Simulation summary

[r2SCAN] URhGe in Pnma: magnetic moment = 0.00 μB per atom; vs experimental value: saturation moment per atom = 0.13 μB
[r2SCAN] TiV2Ru in F-43m: magnetic moment = 0.40 μB per atom
[r2SCAN] FeRh6Ru in P4/mmm, #123: magnetic moment = 0.00 μB per atom
[r2SCAN] C2CuSTi4 in P-6m2, #187: magnetic moment = 0.11 μB per atom
[r2SCAN] BrGdO4W in P-1, #2: magnetic moment = 0.00 μB per atom
[r2SCAN] EuO8P2Ti in C2, #5: magnetic moment = 0.58 μB per atom
[r2SCAN] TiFeCo4 in F-43m: magnetic moment = 1.42 μB per atom
[r2SCAN] AgF4Pd in C2/c, #15: magnetic moment = 0.00 μB per atom
[r2SCAN] Ru2PdPt3 in P4/mmm: magnetic moment = 0.28 μB per atom
[r2SCAN] F6HHgNa2 in Pnnm, #58: magnetic moment = 0.10 μB per atom
[r2SCAN] CaGdNi2P2 in P63/mmc, #194: magnetic moment = 1.17 μB per atom
[r2SCAN+U] CrO6TiV in P42nm, #102: magnetic moment = 0.33 μB per atom
[r2SCAN+U] As4Cu3K2O12 in C2/m, #12: magnetic moment = 0.00 μB per atom
[r2SCAN] Cr2Ni5Rh in Immm, #71: magnetic moment = 0.44 μB per atom
[r2SCAN+U] AgMgCrCl6 in P-31c: magnetic moment = 0.33 μB per atom
[r2SCAN] MnTi4Se8 in F-43m: magnetic moment = 0.54 μB per atom